Calculated properties

Fe_S in free-standing monolayer 2H-WS2 by HSE06 (remark: a hybrid suits the metal reservoir poorly; a lower bound, as the guest's own compounds aren't counted; not checked against measurements) -> formation energy of the neutral defect under W-rich conditions, with μ_Fe referenced to bcc Fe 2.42 eV, formation energy of the neutral defect under S-rich conditions, with μ_Fe referenced to bcc Fe 3.79 eV
Mg adsorbed on free-standing single-layer h-BN by rev-vdW-DF2 (remark: not checked against measurements) -> neutral formation energy referenced to hcp Mg 1.22 eV
N on Se's site beside N on Se's site in the same plane in free-standing monolayer 2H-WSe2 by rev-vdW-DF2 (remark: not checked against measurements) -> E_form (neutral, N2(g) and Se(s) reservoirs) 1.78 eV
Sn on Se's site in free-standing monolayer InSe by HSE06 (remark: not checked against measurements) -> formation energy when neutral (from α-Sn and solid Se) 2.76 eV
phosphorus ad-atom on a single freestanding sheet of 2H-phase MoS2 by HSE06 (remark: the same atoms are lower as another defect; not checked against measurements) -> formation energy when neutral (from black P) 2.91 eV
Pd on Mo's site in free-standing monolayer 2H-MoSe2 by r²SCAN+rVV10 (remark: a lower bound, as the guest's own compounds aren't counted; not checked against measurements) -> formation energy at q = 0 under molybdenum-rich conditions with face-centered cubic palladium as the Pd source 3.99 eV, formation energy at q = 0 under selenium-rich conditions with face-centered cubic palladium as the Pd source 1.95 eV
antimony ad-atom on a single freestanding sheet of 2H-phase MoTe2 by HSE06 (remark: not checked against measurements) -> E_f(q = 0), referenced to bulk Sb 2.41 eV
O2_S in free-standing monolayer 1T-ZrS2 by HSE06 (remark: the same atoms are lower as another defect; a lower bound, as the guest's own compounds aren't counted; not checked against measurements) -> formation energy of the neutral defect under Zr-rich conditions, with μ_O referenced to O2 gas -6.04 eV, formation energy of the neutral defect under S-rich conditions, with μ_O referenced to O2 gas -3.39 eV